B2GP-PLYP-D3(BJ)//ωB97X-D3(BJ) run on gas-phase ion-pair formation e⁻ + SnEt → Sn⁻ + C2H5⁺ + e⁻ (remark: not checked against measurements) finished: reaction threshold energy from thermochemistry at 0 K = 9.00 eV
r²SCAN-D4//ωB97X-D3(BJ) run on gas-phase dissociative ionization e⁻ + HfCl(OEt) → HfCl⁺ + OEt + 2 e⁻ (remark: not checked against measurements; the spin-orbit correction may lower a closed shell slightly too much; a structure keeps a stray imaginary mode) finished: reaction threshold energy from thermochemistry at 0 K = 12.10 eV
PBE0-D3(BJ)//ωB97X-D3(BJ) run on gas-phase electron-impact dissociative ionization e + SnH₃(NH₂) → SnH₂(NH₂)⁺ + H + 2e (remark: not checked against measurements) finished: reaction threshold energy from thermochemistry at 0 K = 9.90 eV
B2GP-PLYP-D3(BJ)//ωB97X-D3(BJ) run on the gas-phase dissociative ionization e⁻ + PMe2(SMe) → PMe2 + SMe⁺ + 2 e⁻ (remark: not checked against measurements) finished: reaction threshold energy from thermochemistry at 0 K = 11.92 eV
ωB97M-V//ωB97X-D3(BJ) run on gas-phase dissociative electron attachment e⁻ + HfCp2Br → HfCp2⁻ + Br (remark: not checked against measurements) finished: reaction threshold energy from thermochemistry at 0 K = 4.71 eV
r²SCAN-D4//ωB97X-D3(BJ) run on gas-phase electron-impact dissociative ionization CClBr₂ + e⁻ → Br⁺ + CClBr + 2e⁻ (remark: not checked against measurements) finished: reaction threshold energy from thermochemistry at 0 K = 14.27 eV
PBE0-D3(BJ)//ωB97X-D3(BJ) run on gas-phase electron-impact dissociative ionization e + SiFBr₃ → SiBr₃⁺ + F + 2e (remark: not checked against measurements) finished: reaction threshold energy from thermochemistry at 0 K = 13.80 eV
PBE0-D3(BJ)//ωB97X-D3(BJ) run on gas-phase dissociative ionization e⁻ + TeCl(OMe) → Te(OMe) + Cl⁺ + 2 e⁻ (remark: not checked against measurements) finished: reaction threshold energy from thermochemistry at 0 K = 15.74 eV
ωB97M-V//ωB97X-D3(BJ) run on the gas-phase dissociative electron attachment e⁻ + GaFI → GaI⁻ + F (remark: not checked against measurements) finished: reaction threshold energy from thermochemistry at 0 K = 2.74 eV
ωB97M-V//ωB97X-D3(BJ) run on gas-phase dissociative electron attachment e⁻ + InHMe2 → InMe2⁻ + H (remark: not checked against measurements) finished: reaction threshold energy from thermochemistry at 0 K = 1.82 eV
CCSD(T)//ωB97X-D3(BJ) run on gas-phase electron-impact dissociative ionization Mo(NH₂) + e⁻ → Mo⁺ + NH₂ + 2e⁻ (remark: not checked against measurements; a structure keeps a stray imaginary mode) finished: reaction threshold energy from thermochemistry at 0 K = 9.78 eV
ωB97M-V//ωB97X-D3(BJ) run on the gas-phase dissociative electron attachment e⁻ + Hf(OH)2 → Hf(OH) + OH⁻ (remark: not checked against measurements) finished: reaction threshold energy from thermochemistry at 0 K = 3.90 eV
CCSD(T)//ωB97X-D3(BJ) run on gas-phase dissociative ionization e⁻ + BH(NMe2)2 → B(NMe2)2 + H⁺ + 2 e⁻ (remark: not checked against measurements) finished: reaction threshold energy from thermochemistry at 0 K = 18.11 eV
B2GP-PLYP-D3(BJ)//ωB97X-D3(BJ) run on reaction GeHI₃(g) + e⁻ → GeHI₂⁻(g) + I(g) (remark: not checked against measurements) finished: reaction threshold energy from thermochemistry at 0 K = -0.59 eV
r²SCAN-D4//ωB97X-D3(BJ) run on the gas-phase dissociative ionization e⁻ + MoO2FCl → MoOFCl + O⁺ + 2 e⁻ (remark: not checked against measurements) finished: reaction threshold energy from thermochemistry at 0 K = 20.21 eV
ωB97M-V//ωB97X-D3(BJ) run on the gas-phase dissociative electron attachment e⁻ + InH3(CO) → InH3⁻ + CO (remark: not checked against measurements) finished: reaction threshold energy from thermochemistry at 0 K = -0.29 eV
B2GP-PLYP-D3(BJ)//ωB97X-D3(BJ) run on reaction ScCl₃(g) + e⁻ → ScCl₂⁻(g) + Cl(g) (remark: not checked against measurements) finished: reaction threshold energy from thermochemistry at 0 K = 3.68 eV
r²SCAN-D4//ωB97X-D3(BJ) run on the gas-phase dissociative electron attachment e⁻ + SiH2(PMe3) → SiH2⁻ + PMe3 (remark: not checked against measurements) finished: reaction threshold energy from thermochemistry at 0 K = 0.55 eV
B2GP-PLYP-D3(BJ)//ωB97X-D3(BJ) run on gas-phase ion-pair dissociation e⁻ + SiH₂F → SiHF⁺ + H⁻ + e⁻ (remark: not checked against measurements) finished: reaction threshold energy from thermochemistry at 0 K = 11.30 eV
CCSD(T)//ωB97X-D3(BJ) run on gas-phase electron-impact dissociative ionization e + GaBrI → GaI⁺ + Br + 2e (remark: not checked against measurements) finished: reaction threshold energy from thermochemistry at 0 K = 10.69 eV
B2GP-PLYP-D3(BJ)//ωB97X-D3(BJ) run on gas-phase dissociative electron attachment e⁻ + SnMe3(vinyl) → SnMe2(vinyl)⁻ + CH3 (remark: not checked against measurements) finished: reaction threshold energy from thermochemistry at 0 K = 1.20 eV
ωB97M-V//ωB97X-D3(BJ) run on gas-phase ion-pair process e⁻ + WO(NH₂)₂ → WO(NH₂)⁺ + NH₂⁻ + e⁻ (remark: not checked against measurements; a ground state's spin is unsure) finished: reaction threshold energy from thermochemistry at 0 K = 11.69 eV
ωB97M-V//ωB97X-D3(BJ) run on the gas-phase dissociative electron attachment e⁻ + TaCl4(NHtBu) → TaCl4 + NHtBu⁻ (remark: not checked against measurements) finished: reaction threshold energy from thermochemistry at 0 K = 2.65 eV
r²SCAN-D4//ωB97X-D3(BJ) run on gas-phase electron-impact dissociative ionization e + NFBr₂ → NFBr⁺ + Br + 2e (remark: not checked against measurements) finished: reaction threshold energy from thermochemistry at 0 K = 11.51 eV
CCSD(T)//ωB97X-D3(BJ) run on EI fragmentation P(NH₂)₃ + e⁻ → [NH₂]⁺ + P(NH₂)₂ + 2e⁻ (gas phase) (remark: not checked against measurements) finished: reaction threshold energy from thermochemistry at 0 K = 14.63 eV
B2GP-PLYP-D3(BJ)//ωB97X-D3(BJ) run on the gas-phase dissociative ionization e⁻ + SiF3(hfac) → SiF3 + hfac⁺ (rearranged) + 2 e⁻, hfac: hexafluoroacetylacetonato (remark: not checked against measurements) finished: reaction threshold energy from thermochemistry at 0 K = 14.72 eV
CCSD(T)//ωB97X-D3(BJ) run on gas-phase dissociative ionization e⁻ + PH2Et → PH2 + C2H5⁺ + 2 e⁻ (remark: not checked against measurements) finished: reaction threshold energy from thermochemistry at 0 K = 11.01 eV
PBE0-D3(BJ)//ωB97X-D3(BJ) run on gas-phase dissociative ionization e⁻ + Ru(CO)2(CNMe) → Ru(CO)(CNMe) + CO⁺ + 2 e⁻, CNMe: methyl isocyanide (remark: not checked against measurements; a ground state's spin is unsure) finished: reaction threshold energy from thermochemistry at 0 K = 15.94 eV
CCSD(T)//ωB97X-D3(BJ) run on gas-phase dissociative ionization e⁻ + Mo(OEt) → Mo + OEt⁺ (rearranged) + 2 e⁻ (remark: not checked against measurements) finished: reaction threshold energy from thermochemistry at 0 K = 9.38 eV
B2GP-PLYP-D3(BJ)//ωB97X-D3(BJ) run on gas-phase ion-pair dissociation e⁻ + BeI₂ → BeI⁺ + I⁻ + e⁻ (remark: not checked against measurements) finished: reaction threshold energy from thermochemistry at 0 K = 9.26 eV
r²SCAN-D4//ωB97X-D3(BJ) run on gas-phase dissociative ionization e⁻ + Ge(allyl)2 → Ge(allyl) + allyl⁺ + 2 e⁻ (remark: not checked against measurements) finished: reaction threshold energy from thermochemistry at 0 K = 10.08 eV
r²SCAN-D4//ωB97X-D3(BJ) run on gas-phase electron-impact dissociative ionization e + WOCl₂ → WOCl⁺ + Cl + 2e (remark: not checked against measurements; a ground state's spin is unsure) finished: reaction threshold energy from thermochemistry at 0 K = 13.20 eV